Simulation summary

compound & space group & case & theory & remark & result \\
\hline
intermetallic CrFe$_{3}$ & #223 & - & HSE06 & doubtful & DOS within ~0.2 eV of E$_{F}$ 0.413 states/eV per atom; near-E$_{F}$ spin polarization -25.18 %; maximum atom-resolved spin moment 3.354 μB \\
CuAsSe$_{4}$ & #12 & +5.4% shear deformation between [100] and [010] & BEEF-vdW & - & DOS within ~0.2 eV of E$_{F}$ 0.532 states/eV per atom \\
intermetallic MgHfYAg & #99 & - & TM & - & DOS within ~0.2 eV of E$_{F}$ 1.091 states/eV per atom; Fermi velocity averaged over the Fermi surface 2.659 10⁵ m/s \\
intermetallic HfMnCoPt & #47 & - & PBEsol & - & DOS within ~0.2 eV of E$_{F}$ 0.619 states/eV per atom; Fermi velocity averaged over the Fermi surface 3.649 10⁵ m/s; near-E$_{F}$ spin polarization -64.98 %; maximum atom-resolved spin moment 3.136 μB \\
intermetallic AgCu$_{2}$Al & #6 & -1.2% uniaxial strain parallel to [010] & PBEsol & - & DOS within ~0.2 eV of E$_{F}$ 0.278 states/eV per atom; σ (uniaxial, tension positive) -1.175 GPa \\
NbMo$_{3}$C$_{4}$ (niobium molybdenum carbide) & #42 & - & r2SCAN+rVV10 & - & DOS within ~0.2 eV of E$_{F}$ 0.352 states/eV per atom \\
intermetallic NiAgGa$_{4}$ & #123 & -3% axial strain along [001] at fixed cross-section & r2SCAN & - & DOS within ~0.2 eV of E$_{F}$ 0.314 states/eV per atom; σ (uniaxial, tension positive) -3.682 GPa \\
A15 Ti$_{3}$Ir & - & +0.75% uniaxial strain parallel to [110] & r2SCAN & doubtful: the cells may differ in a second way, such as a distortion that only some of them made, so their differences needn't come from the stated change & DOS within ~0.2 eV of E$_{F}$ 1.136 states/eV per atom \\
Ti$_{2}$Se$_{3}$ (titanium selenide) & #166 & - & vdW-DF3-opt1 & - & DOS within ~0.2 eV of E$_{F}$ 0.866 states/eV per atom \\
Au$_{2}$Ga$_{2}$C$_{3}$ (gold gallium carbide) & #160 & - & r2SCAN & - & DOS within ~0.2 eV of E$_{F}$ 0.378 states/eV per atom \\
intermetallic Ca$_{2}$Cd$_{3}$Cu$_{2}$ & #12 & under biaxial strain of +1.6% in the (001) plane, other dimensions fixed & r2SCAN & - & DOS within ~0.2 eV of E$_{F}$ 0.447 states/eV per atom; total energy per atom referenced to zero strain 3.612 meV atom⁻¹; direction-averaged in-plane stress σ$_{ip}$ (positive for tension) 1.711 GPa \\
intermetallic Sc$_{3}$RuIr$_{2}$Al$_{3}$ & #189 & -2.4% uniaxial strain parallel to [0001] & PBEsol & - & DOS within ~0.2 eV of E$_{F}$ 0.779 states/eV per atom; total energy per atom referenced to zero strain 3.517 meV atom⁻¹; σ (uniaxial, tension positive) -3.026 GPa \\